[r2SCAN+rVV10] melt-quenched amorphous zirconium hafnium lanthanum oxynitride (Zr0.39Hf0.37La0.24O1.166N0.476) (remark: a learned potential made the glass): density = 7.257 g/cm³, Young's modulus = 119.915 GPa, mean coordination of the cations = 6.186, mean bond length = 2.239 Å, formation energy = -3.088 eV/atom
[HSE06] glassy La₂Si₂O₇, F at an interstitial site, site-averaged, E_F − E_VBM = 0, F₂ molecules as the reservoir (remark: this method failed its lab check; a learned potential made the glass; the carrier often lies away from the defect): formation energy (charge 0) = -1.60 eV
[r2SCAN+rVV10] glassy Ti-doped SiO₂ (7 cation % Ti) (remark: a learned potential made the glass; the cells have voids): Cahill-Pohl minimum thermal conductivity at 300 K = 1.0 W/(m K), Cahill-Pohl minimum thermal conductivity at high temperature = 1.2 W/(m K), longitudinal speed of sound = 5.77 km/s, transverse speed of sound = 3.51 km/s
[r2SCAN with HSE06's shift] glassy Te-S-Ge (34 at.% S and 21 at.% Ge, balance Te) (remark: a learned potential made the glass; this method failed a lab check: Tauc gap, between like materials): calculated Tauc gap = 0.850 eV
[r2SCAN+rVV10] glassy aluminum magnesium boron titanium oxide (Al₀.₆₁Mg₀.₁₇B₀.₁₄Ti₀.₀₈O₁.₄₅₅) (remark: a learned potential made the glass): density = 3.07 g/cm³
[r2SCAN] amorphous Zr68Si32 (remark: a learned potential made the glass; this method failed its lab check): total thermal conductivity at 300 K = 4.18 W/(m K), electronic thermal conductivity at 300 K = 3.67 W/(m K), vibrational thermal conductivity at 300 K = 0.51 W/(m K)
[r2SCAN+rVV10] glassy tin zinc silicon indium oxide (Sn₀.₄₄Zn₀.₃Si₀.₁₄In₀.₁₂O₁.₆₄) (remark: a learned potential made the glass; this method failed its lab check; its conductivities tend to be low): Allen-Feldman thermal conductivity at 300 K = 0.735 W/(m K), thermal diffusivity at 300 K = 0.301 mm²/s
[r2SCAN+rVV10] glassy SiCaON (37 at.% Si, 2.4 at.% Ca, 29.1 at.% O and 31.5 at.% N) (remark: a learned potential made the glass): harmonic heat capacity (500 K) = 0.951 J/(g K), harmonic heat capacity (600 K) = 1.02 J/(g K)
[r2SCAN+rVV10] glassy yttrium lutetium hafnium oxide (Y₀.₅₃Lu₀.₂₇Hf₀.₂O₁.₆) (remark: a learned potential made the glass; this method failed its lab check; its conductivities tend to be low): Allen-Feldman thermal conductivity at 300 K = 0.796 W/(m K), thermal diffusivity at 300 K = 0.337 mm²/s
[r2SCAN+rVV10] amorphous Ti85La10Zr5 oxide (remark: a learned potential made the glass; this method failed its lab check; its conductivities tend to be low): Allen-Feldman thermal conductivity (100 K) = 0.491 W/(m K), Allen-Feldman thermal conductivity (150 K) = 0.728 W/(m K), Allen-Feldman thermal conductivity (200 K) = 0.902 W/(m K), Allen-Feldman thermal conductivity (250 K) = 1.03 W/(m K), Allen-Feldman thermal conductivity (400 K) = 1.23 W/(m K), Allen-Feldman thermal conductivity (500 K) = 1.29 W/(m K)
[r2SCAN+rVV10] glassy Se-In (17 at.% In, balance Se) (remark: a learned potential made the glass): density = 4.81 g/cm³
[r2SCAN+rVV10] glassy SiMgON (32.4 at.% Si, 5.3 at.% Mg, 46.7 at.% O and 15.6 at.% N) (remark: a learned potential made the glass): Cahill-Pohl minimum thermal conductivity at 300 K = 1.3 W/(m K), Cahill-Pohl minimum thermal conductivity at high temperature = 1.6 W/(m K), longitudinal speed of sound = 7.24 km/s, transverse speed of sound = 4.17 km/s